According to ωB97M-V without VV10//ωB97X-D3(BJ), gaseous Fe(acac)3 (name: tris(acetylacetonato)iron) has a magnitude of the dipole moment of 0.84 D. At the ωB97X-D3(BJ) level, gaseous WBrF5 shows a permanent electric dipole moment (μ) of 1.01 D. According to ωB97X-D3(BJ), gaseous Rh(Me-amd)(SiH2Cl)Cl(CO)2 (Me-amd: N,N'-dimethylacetamidinate) has a permanent electric dipole moment (μ) of 4.32 D. At the ωB97X-D3(BJ) level, gaseous SiH2ClOC(CH3)(O) shows a permanent electric dipole moment (μ) of 1.88 D. At the ωB97X-D3(BJ) level, gaseous IrH(CH2CHCH2)(CH3)(CO)3 shows a permanent electric dipole moment (μ) of 1.74 D. According to ωB97X-D3(BJ), gaseous SiH2(CH2CH3)2 has a permanent electric dipole moment (μ) of 0.83 D. At the ωB97X-D3(BJ) level, gaseous RhH(CH3O)(hfac)(CO) (hfac: hexafluoroacetylacetonate) shows a permanent electric dipole moment (μ) of 0.92 D. According to ωB97X-D3(BJ), gaseous RhH(CH2CHCH2)(CH3O)(CO) has a permanent electric dipole moment (μ) of 3.61 D.